DFT results

Within r2SCAN+U, Ba3MoO6 in P21/c is found to have an electronic permittivity of 4.43, a lowest optical vibration of 56 cm⁻¹, a highest vibration at Γ, with the longitudinal shift of 756 cm⁻¹ and a width of negative permittivity between 770 and 1250 cm⁻¹ of 0 cm⁻¹.